{"formula": "Pb2 Se3 Sn1(11-20) surface", "sg": "P-3m1, no. 164", "case": "thickness t = 4.3 Å", "xc": "HSE", "ionisation energy [eV]": 5.02}
{"formula": "Mg1 O3 Zn2(0 1 0) surface", "sg": "Imm2, no. 44", "case": "thickness t = 14.7 Å", "xc": "HSE06@PBE", "ionisation energy [eV]": 7.62}